According to PBEsol, Be3Mg in P-6m2 has a density of states within about 0.4 eV of the Fermi energy of 0.155 states/eV per atom, a Voigt–Reuss–Hill shear modulus of 74.74 GPa, a Hill-averaged Young's modulus of 171.1 GPa, an elastic modulus C11 of 156.8 GPa, an elastic modulus C12 of 46.30 GPa and an elastic modulus C13 of 26.59 GPa.